Within DD-RSH-CAM, a Cr interstitial defect (Cr_i) in alpha-calcium fluoride is found to have a nearest-neighbour distance dNN of Cr (neighbour: F), charge +4 of 1.93 Å, a nearest-neighbour distance dNN of Cr (neighbour: F), charge +3 of 1.90 Å, a nearest-neighbour distance dNN of Cr (neighbour: F), charge +2 of 2.01 Å, a nearest-neighbour distance dNN of Cr (neighbour: F), charge +1 of 2.33 Å, a nearest-neighbour distance dNN of Cr (neighbour: F), charge -1 of 2.30 Å and a nearest-neighbour distance dNN of Cr (neighbour: F), charge -3 of 2.41 Å.